Calculated properties

* isolated slab with 8 metal-atom layers built from bulk P42/nmc ZrO₂ in the (112) orientation, 3.6 × 3.6 × 5.2 Å cell setting, surface peroxide formed by adding 3 O per face per 37 Å² cell: LDA on r²SCAN+rVV10 geometries (remark: not checked against measurements) specific surface energy (mean of both faces, relative to the crystal and free O2 at 0 K) 1.71 J m-2, excess energy over the bulk monoclinic (P21/c) polymorph and free O₂ molecules at 0 K 549.3 meV per cation, E(parent bulk) − E(monoclinic P21/c bulk) 54.7 meV per cation, energy change on O₂ uptake by the bare film to form peroxide, per oxygen atom added (negative if favored) -0.064 eV, magnitude of the vacuum-level step across the film 0.00 eV
* isolated slab with 3 metal-atom layers built from bulk P42/nmc Hf₀.₅Zr₀.₅O₂ in the (112) orientation, indexing cell: 3.6 × 3.6 × 5.2 Å, ordering: alternate Hf/Zr planes, surfaces: bare, symmetry: constrained: HSE06 on r²SCAN+rVV10 geometries (remark: not checked against measurements; keeps its phase only while its symmetry is held) specific surface energy (mean of both faces) 1.75 J m-2, energy with respect to the bulk monoclinic (P21/c) phase 1460.7 meV per cation, magnitude of the vacuum-level step across the film 0.00 eV
* isolated slab with 6 metal-atom layers built from bulk P21/c HfO₂ in the (110) orientation, unpassivated: LDA on r²SCAN+rVV10 geometries (remark: not checked against measurements) specific surface energy (mean of both faces) 1.71 J m-2, energy with respect to the bulk monoclinic (P21/c) phase 673.2 meV per cation, magnitude of the vacuum-level step across the film 0.00 eV